Computed values

ordered Sn₀.₅Si₀.₅O₂ (Immm, No. 71) was studied in LDA, where its reciprocal of the direction-averaged inverse hole effective mass equals 1.594 m_0. BaCaCu₄O₄ (I4̄m2, No. 119) was studied in PBE+U, where its reciprocal of the direction-averaged inverse hole effective mass equals 2.323 m_0. HfTiSiGeO₈ (I4̄m2, No. 119) was studied in PBE+U, where its reciprocal of the direction-averaged inverse hole effective mass equals 2.268 m_0 and its ΔE_mix vs. I4̄m2 HfTiSi₂O₈ and I4̄m2 HfTiGe₂O₈ equals -3.712 meV per atom. Within PBE, Ba2SrZr2SnO9 (Cmmm) (remark: doubtful) is found to have a reciprocal of the direction-averaged inverse hole effective mass of 1.264 m_0. YZnSiN₃ (Cc, No. 9) was studied in PBEsol (remark: doubtful), where its reciprocal of the direction-averaged inverse hole effective mass equals 1.578 m_0. Within LDA, Cs₂Rb₃KBr₆ (Cmmm, No. 65) (remark: doubtful) is found to have a reciprocal of the direction-averaged inverse hole effective mass of 1.020 m_0. Li2GeSe3 (Cc) was studied in PBEsol, where its reciprocal of the direction-averaged inverse hole effective mass equals 0.528 m_0. Within PBEsol, Fe₂TeSO₈F₂ (C2, No. 5) (remark: not the ground state; doubtful) is found to have a reciprocal of the direction-averaged inverse hole effective mass of 1.224 m_0. Within PBE, NaLi₃Sb₂Nb₂O₁₂ (R3, No. 146) (remark: doubtful) is found to have a reciprocal of the direction-averaged inverse hole effective mass of 6.677 m_0. Within r²SCAN+D4, In₄S₃ (Pnnm, No. 58) is found to have a reciprocal of the direction-averaged inverse hole effective mass of 0.349 m_0. A two-dimensional structure of SnO₂ (P6₃mc, No. 186) (1-layer-thick film) was studied in rev-vdW-DF2, where its reciprocal of the direction-averaged inverse hole effective mass equals 3.605 m_0. Y₂TaNbO₈ (C222, No. 21) was studied in PBE (remark: doubtful), where its reciprocal of the direction-averaged inverse hole effective mass equals 2.820 m_0. Within PBEsol, AlB₂N₃ (I4̄m2, No. 119) (remark: doubtful) is found to have a reciprocal of the direction-averaged inverse hole effective mass of 0.784 m_0. RbAlO2 (Pna21) was studied in r2SCAN, where its reciprocal of the direction-averaged inverse hole effective mass equals 1.957 m_0. ordered Hf₀.₅Zr₀.₅Cl₄ (P2, No. 3) was studied in r²SCAN+D3(BJ) (remark: doubtful), where its reciprocal of the direction-averaged inverse hole effective mass equals 1.947 m_0. InGaSc₂O₆ (Cm, No. 8) was studied in mBJ (remark: doubtful), where its reciprocal of the direction-averaged inverse hole effective mass equals 4.118 m_0. InAl₅N₆ (C2/m, No. 12) was studied in PBE (remark: doubtful), where its reciprocal of the direction-averaged inverse hole effective mass equals 1.022 m_0. La3Sc2GaTe9 (P31m) was studied in PBE+D3(BJ), where its reciprocal of the direction-averaged inverse hole effective mass equals 0.702 m_0. Within r2SCAN, InSc₃O₆ (R3, No. 146) (remark: doubtful) is found to have a reciprocal of the direction-averaged inverse hole effective mass of 2.274 m_0. A two-dimensional structure of ordered InSe₀.₅S₀.₅ (R3m, No. 160) (1-layer-thick film) was studied in rVV10, where its reciprocal of the direction-averaged inverse hole effective mass equals 3.556 m_0. In₂GaAl₂PAs₄ (Cm, No. 8) was studied in PBEsol+D3(BJ), where its reciprocal of the direction-averaged inverse hole effective mass equals 0.102 m_0. KAlGeO₄ (P6₃, No. 173) was studied in revPBE+D3(BJ), where its reciprocal of the direction-averaged inverse hole effective mass equals 2.316 m_0. Within LDA, BN (P6̄m2, No. 187) (remark: doubtful) is found to have a reciprocal of the direction-averaged inverse hole effective mass of 0.883 m_0. Hf₄S₄TeSe₃ (Cm, No. 8) was studied in rev-vdW-DF2 (remark: doubtful: the gap is so narrow that the bands may be inverted), where its reciprocal of the direction-averaged inverse hole effective mass equals 0.290 m_0. Within PBEsol, MgZn₅O₆ (P31m, No. 157) is found to have a reciprocal of the direction-averaged inverse hole effective mass of 0.588 m_0. matlockite-type BaFCl was studied in PBE+D3, where its reciprocal of the direction-averaged inverse hole effective mass equals 1.822 m_0. A two-dimensional structure of Hf₂Zr₂S₄TeSe₃ was studied in PBE, where its reciprocal of the direction-averaged inverse hole effective mass equals 0.162 m_0 and its enthalpy of mixing from the two-dimensional end members HfZrS₂Se₂ and HfZrS₂Te₂ of the same structure type equals -0.094 meV per atom. In₂AlGaO₆ (R3, No. 146) was studied in PBEsol (remark: doubtful), where its reciprocal of the direction-averaged inverse hole effective mass equals 2.748 m_0. Within GLLB-SC, ordered MoS₀.₇₅Se₁.₂₅ (Pm, No. 6) is found to have a reciprocal of the direction-averaged inverse hole effective mass of 1.030 m_0. A two-dimensional structure of WSSe (P3̄m1, No. 164) (2L) was studied in LDA, where its reciprocal of the direction-averaged inverse hole effective mass equals 0.744 m_0. Within PBE+D3(BJ), ordered Hf₀.₅Zr₀.₅Br₄ (P2, No. 3) (remark: doubtful) is found to have a reciprocal of the direction-averaged inverse hole effective mass of 1.298 m_0. Mg2SnBr6 (C2/m) was studied in PBE+D3(BJ), where its reciprocal of the direction-averaged inverse hole effective mass equals 1.121 m_0.